First-principles data

* hexagonal Sr₄Zn₃Si₅ (space group P6̄m2): DFT-r2SCAN reflectance at 450 nm 38 %, reflectance at 550 nm 39 %, reflectance at 633 nm 46 %, reflectance at 650 nm 47 %
* orthorhombic CeBeSc₂N₄ (space group Cmcm): DFT-r2SCAN energy above the ground-state hull 31 meV per atom, atomization energy per atom 6.15 eV/atom, mass per unit volume 5.43 g cm⁻³
* K2DyTmS4 (space group P2/m): r²SCAN+rVV10 shifted to the HSE06 gap n(589 nm, E ⊥ ab) 2.17, RI at 589 nm (along b) 2.30, a-axis refractive index at 589 nm 2.30
* triclinic PdPaF₆ (space group P1̄): DFT-HSE06 max. abs. magnetic moment per Pd atom (within atomic spheres) 0.80 μB
* AgSe (space group Cmcm): r²SCAN+rVV10 ε″ (interband, 3 eV) 4.0, ε″ (interband, 5 eV) 6.4
* NaPtIn5 (space group P4/mmm): DFT-r2SCAN L* (CIELAB colour) 90, CIE 1976 a* coordinate -3, b* coordinate in CIELAB colour space 6, chroma C* 6
* VMnRuGe (space group F-43m): DFT-r2SCAN position of the reflectivity dip 440 nm, dip reflectivity R_dip 54 %
* cubic TlAg₃HfS₄ (space group P4̄3m): r²SCAN+rVV10 shifted to the HSE06 gap n_∞ 2.34, electronic dielectric constant 5.47, n at 589 nm 2.47, ν_d 14, lowest photon energy with direct absorption coefficient α_dir ≥ 1 μm⁻¹ 3.58 eV, calculated absorption threshold measured from the band-gap energy 0.62 eV
* tetragonal Y₅Rh₄Au (space group P4/mmm): DFT-r2SCAN ħω_p 4.44 eV, rms Fermi velocity ⟨v_F²⟩^(1/2) 5.73 ×10⁵ m/s, resistivity–mean free path product (ρλ) 15.6 ×10⁻¹⁶ Ω m², minimum plasma energy ħω_p 4.41 eV, max. plasma freq. 4.52 eV, resistivity scaling figure of merit ρλ for the best axis 14.6 ×10⁻¹⁶ Ω m²
* KO4H4F (space group Pbca): DFT-r2SCAN hole effective mass along the a axis 15 m₀
* orthorhombic Zr₂GaSi (space group Amm2): DFT-r2SCAN ε″ (interband, 0.5 eV) 27, ε″ (interband, 0.75 eV) 28, ε″ (interband, 1 eV) 22, ε″ (interband, 1.25 eV) 20, ε″ (interband, 1.5 eV) 19, ε″ (interband, 2 eV) 19
* monoclinic K₂TlCeS₄ (space group P2/m): r²SCAN+rVV10 Bader partial charge averaged over K sites 0.80 e, Bader partial charge averaged over Tl sites 0.95 e, Bader partial charge averaged over Ce sites 1.94 e, Bader partial charge averaged over S sites -1.12 e
* triclinic Ca₂Zn₇F₁₈ (space group P1̄): DFT-r2SCAN density of states effective mass for electrons 0.51 m₀, effective density of states at the conduction band edge at room temperature 9e+18 per cm³, energy difference between the first and second conduction bands 2.65 eV, effective mass of a hole (m*_h) 11 m₀, hole density-of-states effective mass 11 m₀, effective valence band density of states (300 K) 8.8e+20 per cm³
* orthorhombic BaY₂MgO₅ (space group Immm): DFT-r2SCAN effective mass of electrons along the crystallographic c axis 0.54 m₀, electron effective mass along the a axis 0.96 m₀, conduction-band effective mass along b 0.98 m₀
* orthorhombic Ba₂Ag₃Ga (space group Imm2): DFT-r2SCAN modulus of the gallium nuclear quadrupole coupling e²Qq/h 15.3 MHz, Ga NQR frequency ν_NQR (highest line) 7.73 MHz
* CaAg8 (space group I4/mmm): DFT-r2SCAN ħω_p 6.48 eV, rms Fermi velocity ⟨v_F²⟩^(1/2) 9.56 ×10⁵ m/s, resistivity–mean free path product (ρλ) 11.8 ×10⁻¹⁶ Ω m², minimum plasma energy ħω_p 6.32 eV, max. plasma freq. 6.78 eV, resistivity scaling figure of merit ρλ for the best axis 11.0 ×10⁻¹⁶ Ω m²
* hexagonal Co₆Ge₂P (space group P6̄2m): DFT-r2SCAN 3d-projected electron count per Co site in the occupied bands 7.9, band center ε_3d − E_F of occupied Co states -2.30 eV, 4s-projected electron count per Ge site in the occupied bands 1.4, band center ε_4s − E_F of occupied Ge states -10.04 eV, 4p-projected electron count per Ge site in the occupied bands 3.2, band center ε_4p − E_F of occupied Ge states -4.50 eV
* tetragonal Ba₃Bi₂O₆ (space group I4/mmm): r²SCAN + SOC energy separation of the spin-split valence bands 0.00 meV, valence-band linear Rashba/Dresselhaus spin-splitting coefficient 0.00 eV Å, conduction-band spin splitting Δ_c 0.00 meV, conduction-band spin-splitting constant α 0.00 eV Å
* orthorhombic Ca₃Sb₂F (space group Pnma): DFT-HSE06 bandgap calculated with spin–orbit coupling (SOC) 0.00 eV
* Ba6O5F (space group C2/m): DFT-r2SCAN Ba–O nearest-neighbor distance 2.67 angstrom, Ba–F nearest-neighbor distance 2.84 angstrom
* trigonal CsScVBr₆ (space group P312): DFT-HSE06 calculated direct band gap 3.29 eV
* monoclinic Hf₃Zr₂As₂ (space group C2/m): DFT-r2SCAN atomic volume 20.2 Å³/atom
* orthorhombic Pd₃Cu₂Ag₃ (space group Immm): DFT-r2SCAN reflectance at 450 nm 53 %, reflectance at 550 nm 58 %, reflectance at 633 nm 61 %, reflectance at 650 nm 62 %
* marcasite NaO₂: DFT-HSE06 calculated direct band gap 2.66 eV
* monoclinic K₂VF₅·H₂O (space group C2/c): r²SCAN+U shifted to the HSE06 gap RI at 589 nm (along b) 1.42, RI at 589 nm (vibration direction 42° from a) 1.44, refractive index (589 nm, 34° from c) 1.47
* orthorhombic HgGeS (space group Pmmn): r²SCAN+rVV10 DOS at E_F 0.052 per eV per atom
* orthorhombic MgSc₂S₄ (space group Pnma): r²SCAN shifted to the HSE06 gap lowest photon energy with direct absorption coefficient α_dir ≥ 1 μm⁻¹ 3.19 eV, calculated absorption threshold measured from the band-gap energy 0.40 eV, lowest photon energy with direct absorption coefficient α_dir ≥ 10 μm⁻¹ 3.46 eV, direct absorption coefficient at 589 nm 0.00 per μm, maximum theoretical PV efficiency for a 0.5-micrometer-thick absorber (direct absorption only) 3.3 %
* orthorhombic Hf₃Zn₅ (space group Cmcm): DFT-r2SCAN Bader partial charge averaged over Hf sites 1.43 e, Bader partial charge averaged over Zn sites -0.86 e
* orthorhombic Sr₃Ag₂O₅ (space group Immm): DFT-r2SCAN ε″ (interband, 0.5 eV) 0.15, ε″ (interband, 0.75 eV) 5.7, ε″ (interband, 1 eV) 6.6, ε″ (interband, 1.25 eV) 2.4, ε″ (interband, 1.5 eV) 0.79, ε″ (interband, 2 eV) 1.2
* monoclinic Ba₃(SeO₃)₂I₂ (space group C2/c): DFT-r2SCAN 2p-projected electron count per O site in the occupied bands 5.1, band center ε_2p − E_VBM of occupied O states -2.59 eV
* orthorhombic CaZn₂In (space group Pmma): DFT-r2SCAN (ρλ)_max (worst transport axis) 17.7 ×10⁻¹⁶ Ω m²
* orthorhombic La₃RuAg₂ (space group Immm): DFT-r2SCAN ε″ (interband, 0.5 eV) 57, ε″ (interband, 0.75 eV) 31, ε″ (interband, 1 eV) 29, ε″ (interband, 1.25 eV) 26, ε″ (interband, 1.5 eV) 24, ε″ (interband, 2 eV) 18